Within HSEsol, HfCo2Al [I4/mmm] is found to have a DOS near EF (about ±0.4 eV) of 0.320 states/eV per atom, a spin polarization near the Fermi level of 44.57 % and a highest spin magnetic moment among all atomic sites of 0.991 Bohr magnetons.

monoclinic In3AlPAsSb2 [Cm, No. 8] was studied in PBEsol, where its DOS near EF (about ±0.4 eV) equals 0.075 states/eV per atom, its Hill shear modulus equals 24.49 GPa, its modulus of elasticity (Hill average) equals 63.52 GPa, its Γ-point frequency of the computational cell's topmost phonon branch equals 322.7 cm^-1, its formation energy referenced to the Cm phases of In4PAsSb2 and Al4PAsSb2 equals 22.27 meV/atom and its ν_VRH equals 0.297.

tetragonal ZnMnO2 [P-4m2, No. 115] was studied in MS1, where its DOS near EF (about ±0.4 eV) equals 0.138 states/eV per atom, its spin polarization near the Fermi level equals 95.66 %, its highest spin magnetic moment among all atomic sites equals 4.461 Bohr magnetons and its formation energy referenced to the F-43m phases of ZnO and MnO equals -18.12 meV/atom.

Within PBEsol, orthorhombic SnAu2Ni2Ag [Imm2, No. 44] is found to have a DOS near EF (about ±0.4 eV) of 0.777 states/eV per atom and a Γ-point frequency of the computational cell's topmost phonon branch of 291.2 cm^-1.

orthorhombic Mo9V2Ti [Immm, No. 71] was studied in r2SCAN, where its DOS near EF (about ±0.4 eV) equals 0.578 states/eV per atom, its Γ-point frequency of the computational cell's topmost phonon branch equals 305.0 cm^-1 and its formation energy referenced to the Fm-3m phases of VMo3 and TiMo3 equals -3.749 meV/atom.

rhombohedral Pb3Si4Ge7 [R3m, No. 160] was studied in r2SCAN, where its DOS near EF (about ±0.4 eV) equals 0.139 states/eV per atom.

L10 PdMn was studied in LAK, where its DOS near EF (about ±0.4 eV) equals 0.306 states/eV per atom and its highest spin magnetic moment among all atomic sites equals 4.137 Bohr magnetons. Experiment gives PdMn (CuAuI type, P4/mmm) an ordered moment of 4.4 μB (for Mn, 298 K, neutron diffraction).

Within LDA, monoclinic MoTi3Ge2 [P2/m, No. 10] is found to have a DOS near EF (about ±0.4 eV) of 0.711 states/eV per atom.